r2SCAN gives Mo2TiVSi4 in Pmm2 a calculated VBM–CBM gap of 0.00 eV.

LDA gives TiMoN2 in P-6m2 a formation energy from the elements of -1.39 eV/atom.

HSE06@PBE predicts that beta-Mg3As2 in P-3m1 has a calculated VBM–CBM gap of 1.54 eV. Experiment gives Mg3As2 (cubic, Ia-3) a band gap of 2.6 eV.

MACE-MPA-0 (machine-learned potential) gives MgCdZn2S4 in P3m1 (1/1 SL) a G_Hill of 23.08 GPa, an aggregate Young's modulus Y (VRH) of 61.37 GPa, a C11 of 91.06 GPa, a C12 of 46.62 GPa, a C13 of 38.78 GPa and a C33 of 110.2 GPa.

HSE06@PBE predicts that a nanosheet of Bi2S3 has a conduction band minimum below the vacuum level of 5.06 eV.

HSE06+D3(BJ) gives a nanosheet of Bi2SSe2 (2L, parallel, top-layer Se over bottom-layer S) a calculated VBM–CBM gap of 0.95 eV.

MACE-MPA-0 (machine-learned potential) predicts that AlInGa2N2As2 in Pm (1/1 SL) has a G_Hill of 32.94 GPa and an aggregate Young's modulus Y (VRH) of 86.29 GPa.

PBE gives AuCuPd in P2/m (1/1 SL) (remark: doubtful: it includes the strain energy of another functional's geometry) a formation energy from the elements of -0.04 eV/atom.